a-InZnO (In:Zn = 1:1), O atom (bonded to 1 In and 3 Zn; 3.87 Å from the defect) at an O vacancy (charge +2; the missing O was bonded to 2 In and 2 Zn; nearest metals In at 2.2 Å, Zn at 2.3 Å, Zn at 2.5 Å, In at 2.7 Å and Zn at 2.9 Å) by LAK on r2SCAN geometries (remark: such values missed their lab check; a learned potential made the glass; includes a lasting rearrangement of the glass) => electric quadrupole coupling constant C_Q of the O-17 nucleus -2.35 MHz
ZnSe (zinc selenide), lithium replacing zinc complexed with lithium replacing zinc, charge 0, atom: Li with 4 Se at 2.37 to 2.52 Å, part of the defect by DFT-r2SCAN => Li Bader charge q (ground state) 0.84 e
2H-MoTe2 (space group P63/mmc), interstitial Pd by r2SCAN+rVV10 => QTAIM charge of the Pd atom with the defect in the 0 charge state -0.31 e
InP (space group F-43m), recoiling P atom, bonded to 4 In, 144-atom cell at 0 K, kicked along [0.75 0.4 1], 54° from pointing at a bonded neighbour, on a line that passes 1.4 Å from the P atom 3.9 Å ahead, one trajectory after a recoil of 10.9 eV by r2SCAN molecular dynamics (remark: may be off, as a trajectory didn't conserve energy well) => PKA kinetic energy at t = 4.05 fs 10.44 eV, PKA kinetic energy at t = 5.44 fs 10.13 eV, PKA kinetic energy at t = 8.3 fs 9.38 eV, PKA kinetic energy at t = 11.28 fs 8.58 eV, PKA kinetic energy at t = 17.62 fs 7.46 eV, PKA kinetic energy at t = 26.07 fs 6.47 eV
a-InGaZnO (In:Ga:Zn = 1:1:2), Zn atom (bonded to 4 O; 2.96 Å from the defect) at interstitial H (charge +1; as a hydroxyl; nearest metals Zn at 2.4 Å, In at 2.6 Å, In at 2.7 Å, Zn at 2.9 Å and Zn at 3.0 Å) by HSE06 on r2SCAN geometries (remark: such values missed their lab check; a learned potential made the glass) => ⁶⁷Zn NMR quadrupolar coupling parameter C_Q 41.1 MHz
bare Cu(111), O atom (bonded to H and O, and to Cu of the surface) of intact adsorbed HO2, coverage 1.14 per nm² by r2SCAN ΔSCF on r2SCAN+rVV10 geometries (remark: at best metastable, as a reacted form is lower) => O 1s binding energy (referenced to the Fermi level, calibrated to one measured line) 531.93 eV
stepped V(110) surface with a single Ti adatom at a close-packed step by RPBE (remark: the same calculation in r2SCAN+rVV10 missed its lab check on metal adatoms; the program warned about an electronic state) => adsorption energy of the adatom attached to the step from the lower terrace, free-atom reference (negative = bound) -5.060 eV
wet-etch hydrolysis of the Si-N bond in the nitride cluster model Si(OH)3-N(SiH3)2 of silicon nitride by water with acetic acid help, 3 further explicit waters, etchant at 1 mol/L, associative path by LC-ωPBE-D3(BJ)/SMD//B3LYP-D4 (remark: this method missed its lab check; ωB97M-V's Si-N barriers are far below those from measured etch rates) => activation free energy at 25 °C (largest rise from the reactants or any earlier minimum) 78.6 kJ mol⁻¹, log10 of the per-bond transition state theory rate in s⁻¹ at 25 °C in 1 M etchant -1.0
HfZrO4 (HZO) (space group Pc, No. 7), silicon replacing hafnium complexed with tantalum replacing hafnium, polar orthorhombic phase, Hf and Zr in alternate (001) planes, charge 0, spin 1/2, about C1 symmetry by DD-PBE0 on HSE06 geometries (remark: this charge is never the stable one) => total hafnium spin population 0.02 electrons, total oxygen spin population 0.23 electrons, total silicon spin population 0.00 electrons, total tantalum spin population 0.66 electrons, total zirconium spin population 0.09 electrons
AlN (aluminum nitride), yttrium replacing aluminum complexed with an aluminum monovacancy, charge -1, spin 1, about Cs symmetry, nucleus: Al with 4 N at 1.86 to 1.90 Å, 1.86 Å from the atom with the most spin, mean of 2 alike by r2SCAN on HSE06 geometries (remark: the sign means little, as η is near 1) => ²⁷Al quadrupolar coupling constant -3.25 MHz
missing oxygen atom near the interface of o-Hf0.5Zr0.5O2(100) on a-Al2O3, 1.9 Å into the amorphous Al2O3 from interface 2, at a site bonded to 3 Al by HISS (remark: one site in one model; not converged with the cell's size; a lower structure may be missing; the same calculation in HSE06 missed its lab check) => CTL (+2/0) relative to the o-Hf0.5Zr0.5O2 VBM 4.53 eV
O interstitial in amorphous Ga-Zn-O (Ga:Zn = 1:2), at a site where it rests at charge 0 as a peroxide ion, with O bonded to Zn at 1.97 Å, Ga at 2.21 Å, Zn at 2.24 Å, and O bonded to Zn at 1.93 Å, Zn at 2.00 Å, Fermi level at the conduction band minimum, against ½O2 by HSE06 (relaxed in HSE06) (remark: a learned potential made the glass; not checked against measurements, and a related check on crystals missed; one site in one model; a lower form of another sort isn't counted) => defect formation energy E^f[X^q] for q = -1 0.16 eV
vacancy-compensated Gd-doped Pca2₁ HfO2, Gd on 6.25% of cation sites and vacancies on 1.56% of O sites, (111) film at +2% biaxial strain, one quasi-random Hf30Gd2O63 cell, lowest unconstrained path found for polarization reversal in 32 formula units by DFT-PBEsol (remark: not checked against measurements) => ferroelectric switching energy barrier 29.1 meV per formula unit
ligand-exchange pathway from TaH(CH3O)4 + SiH4 to TaH2(CH3O)3 + SiH3OCH3 in the gas phase by ωB97X-D3(BJ) => d(Ta-O) for the reacting bond of reactant 1 1.91 angstrom, Ta-O Mayer BO (reacting bond, reactant 1) 1.06, Hirshfeld partial charge on the Ta atom of the first reactant 0.78 e, length of the reacting Si–H bond in the second reactant 1.48 angstrom, Mayer bond order of the second reactant's reacting silicon–hydrogen bond 0.96, Hirshfeld charge of the silicon atom in the second reactant 0.29 e
Pt at the (11-21)[1-100] symmetric tilt grain boundary in hcp Ru, one solute atom per 0.84 nm² by DFT-r2SCAN (remark: not checked against measurements; the host has moments that may be an artifact) => surface segregation energy from a substitutional site in bulk Ru, solute at its most stable site on either fracture surface (negative if bound) -0.87 eV
a 4-layer stack of GaS in AbbA CaaC AccA CaaC stacking, sites lettered from the bottom, anions in capitals by rev-vdW-DF2 (remark: not checked against measurements) => unit-cell parameter frozen at the single-layer value 3.600 angstrom, potential step ΔV (upper minus lower vacuum) 14.4 mV, 2D sheet polarization normal to the plane (positive toward the top) 0.128 pC/m
amorphous In-Ga-Zn oxide (In:Ga:Zn = 3:2:1), O atom (neighbours Ga at 1.87 Å (which has 4 O), Zn at 1.95 Å (4 O), In at 2.07 Å (4 O); 3.2 Å from the defect) at an O vacancy (charge +2; the missing O was bonded to 1 In and 2 Ga; nearest metals In at 1.9 Å, Ga at 2.2 Å, Ga at 2.7 Å, Ga at 3.4 Å and Ga at 3.5 Å), 1 eV broadening, energy scale calibrated to ZnO's measured peak by r2SCAN with half a core hole (remark: not checked against measurements; a learned potential made the glass; includes a lasting rearrangement of the glass) => O K-edge σ_abs at peak 1 of 3 1.32 Mb, O K-edge XAS intensity at the top of peak 2 of 3 (as a cross section) 0.54 Mb, O K-edge XANES peak cross-section (peak 3 of 3) 0.45 Mb
Mn diffusion along the coherent interface of Cu(111) with two sheets of h-BN, matched at 1:1 surface cells, rotated by 0°, BN strained by 0.7% and 0.7% by r2SCAN+rVV10 (remark: the same calculation in r2SCAN missed its lab check; an idealized interface) => Mn–V pair migration energy along [-101] (Cu sites) 0.69 eV, Mn–V pair migration energy along [1-21] (Cu sites) 0.69 eV, Mn interstitial(cy) migration barrier along [-101] 0.48 eV, Mn interstitial(cy) migration barrier along [1-21] 0.48 eV
rutile titanium dioxide (space group P42/mnm, No. 136), fluorine replacing oxygen complexed with fluorine replacing oxygen, charge +1, spin 1/2, about C1 symmetry, nucleus: Ti with 6 O at 2.01 to 2.04 Å, with the most spin by r2SCAN on HSE06 geometries (remark: hardly checked against measurements for such a metal; this charge is never the stable one; the orbital term is left out, and may be large; in a test radical the isotropic part was over 25% off the all-electron value) => ⁴⁷Ti anisotropic hyperfine coupling b (A∥ = a + 2b) 8.09 MHz
YAl3N4 (space group Cm), Be on Al's site, an ordered alloy, on the 2a site with 4 N neighbours at a mean 1.92 Å by DFT-HSE06 (remark: not checked against measurements) => zero-phonon energy for electron capture at a centre of charge 0 2.42 eV, Franck–Condon shift for electron capture at charge 0 0.81 eV, avg. phonon energy (e⁻ capture at q = 0) 64 meV, lower-bound estimate of the Huang–Rhys parameter S for electron trapping in charge state 0 12.5, classical energy barrier to non-radiative electron capture by the defect in charge state 0 0.81 eV, Eem (radiative e⁻ capture, initial charge 0) 1.62 eV
carbon dangling bond (three silicon neighbors) with added fluorine near the interface between SiO2 and the (11-20) face of 4H-SiC, 0.9 Å into the 4H-SiC from interface 2 by DFT-r2SCAN (remark: one site in one model; the site was built around H, so may be tight; a lower structure may be missing; the passivant doesn't stay bonded at the defect; the defect moves or rebonds away from this site; its depth differs with its charge; not checked against measurements) => energy released on binding a free F atom, with the defect in charge state -1 both before and after 3.55 eV, F binding energy Eb (free-atom reference, positive if bound, EF at 4H-SiC midgap) 3.28 eV
reaction Ru(chd)(CO)3* → Ru(cyclo[CH2CHCHCHCHCH])(CO)3* + H* on Al-terminated RuAl(100) precovered with 1.2 chd per nm², 1.61 nm² cell, chd: 1,3-cyclohexadiene by harmonic transition-state theory on RPBE//rev-vdW-DF2 (remark: may be too fast, as any rise to the separated fragments isn't counted; the reactant is unbound in this method, so this means little) => 200 °C forward rate constant, log10(k/s⁻¹) 1.3, 300 °C forward rate constant, log10(k/s⁻¹) 3.5, 400 °C forward rate constant, log10(k/s⁻¹) 5.1
interstitial O in the subsurface region of the Mo/Si-terminated tetragonal MoSi2(110) surface, the most weakly bound atom of an adsorbed layer of 5.6 O atoms/nm² (3 per cell), with the others left on the surface, most stable site up to 2.15 Å deep by rev-vdW-DF2 (remark: metastable, as a structure with another adatom moved lies lower) => greatest distance moved by a host atom under the combined influence of the cell's O atoms 1.13 angstrom, lattice distortion energy of the host per cell, induced by all O atoms together 1.95 eV
substitutional N on an O site near the amorphous HfO2/amorphous InGaZn4O7 interface, 0.5 Å into the amorphous InGaZn4O7 from interface 1 by DFT-HSE06 (remark: one site in one model; shallow levels aren't counted; the defect moves or rebonds away from this site; a more oxidized form may be more stable; its depth differs with its charge) => stable charge state at the a-InGaZn4O7 VBM 5 e
amorphous In-Ga-Zn oxide (In:Ga:Zn = 3:1:2), In atom (bonded to 4 O and 1 H; to 5 O without the defect; 1.75 Å from the defect) at interstitial H (charge -1; as H on metal; nearest metals Zn at 1.7 Å, In at 1.8 Å, In at 2.8 Å, In at 2.8 Å and Ga at 3.4 Å) by DFT-r2SCAN (remark: such values missed their lab check, which had only other elements; a learned potential made the glass; usually not the lowest form at this charge) => ¹¹⁵In quadrupole coupling C_Q (eQV_zz/h) -290 MHz, asymmetry parameter η of the electric field gradient tensor 0.81
AlH(CH3)2* → AlH(CH3)* + CH3* on Ta-precovered, Al-terminated Al3Ta(110) (17.9 Ta/nm²), 1.4 nm² cell by optB88-vdW//rev-vdW-DF2 (remark: the same calculation in rev-vdW-DF2 missed its lab check on clean surfaces' barriers; it may split as it lands; the barrier may be too high, as the path starts above the reactants' lowest state; further bonds break past the saddle) => transition-state energy relative to the adsorbed reactant 0.28 eV
GaN(10-10), with one NH2 on each top Ga and one H on each top N, after adsorbing 6.1 HCl per nm², 0.99 nm² cell by r2SCAN+rVV10 => mean Bader charge (added Cl held by hydrogen bonds alone) -0.76 e
reaction Al(CH3CH(CH2)CH3)2(Cp)* → Al(CH3CH(CH2)CH3)2* + (Cp)* on Al/Cu-terminated θ-CuAl2(101) by harmonic transition-state theory on optB88-vdW//rev-vdW-DF2 (remark: the same calculation in rev-vdW-DF2 missed its lab check on barriers; only an estimate, as no saddle converged) => 200 °C forward rate constant, log10(k/s⁻¹) 8.8, 300 °C forward rate constant, log10(k/s⁻¹) 9.6, 400 °C forward rate constant, log10(k/s⁻¹) 10.1, common logarithm of the rate constant of the back reaction in s⁻¹ per site, at 300 °C and unit coverages 7.1, log10 of the reactive uptake coefficient per gas-surface collision at T = 300 °C 0.0
θ-alumina (space group C2/m, No. 12), fluorine replacing oxygen complexed with nitrogen replacing oxygen, charge +1, spin 1/2, on the O site with 3 Al at a mean 1.83 Å and the O site with 3 Al at a mean 1.79 Å, about C1 symmetry, nucleus: Al with 3 O at 1.75 to 1.79 Å and 1 N at 1.83 Å, 1.83 Å from the atom with the most spin by DFT-HSE06 => ²⁷Al quadrupolar coupling constant 5.23 MHz, ηQ 0.63, spin density integrated over the atom's Voronoi cell 0.004 electrons, s contribution to the site's PAW-sphere spin magnetisation -0.004 electrons, integrated p spin density inside the atomic PAW sphere -0.004 electrons, Nd↑ − Nd↓ in the atom's PAW sphere 0.004 electrons
amorphous InGaZnO4 with a low mass density of 4.75 g cm⁻³, O atom (bonded to 2 In and 1 Ga; 3.85 Å from the defect) at two interstitial H from a split H2 (charge 0; as one H on metal and a hydroxyl; the metals nearest to either H are Zn at 1.9 Å, In at 1.9 Å, Ga at 2.4 Å, In at 2.5 Å and Zn at 3.2 Å) by HSE06 on r2SCAN geometries (remark: such values missed their lab check; a learned potential made the glass) => electric quadrupole coupling constant C_Q of the O-17 nucleus 5.04 MHz
BAs (F-43m) with Mg on 6.25% of the B sites (2.3×10²¹ cm⁻³), periodic array of neutral dopants, at the undoped r2SCAN lattice, no spin-orbit coupling by DFT-r2SCAN (remark: the same calculation in HSE06 missed its lab check) => theoretical change in the gap between the host-like VBM and CBM on doping -0.251 eV
the reaction Si2H6* → 2 SiH3* on Mo(321) precovered with 5.4 Si per nm², 1.11 nm² cell by optB88-vdW//rev-vdW-DF2 (remark: the same calculation in rev-vdW-DF2 missed its lab check on clean surfaces' barriers; an adsorbed state may be short-lived; the barrier may be far too high, as the top wasn't joined to the reactant; no saddle, as the path falls straight to the products; further bonds break past the saddle) => peak energy of the proposed pathway relative to the adsorbed products at infinite separation 1.74 eV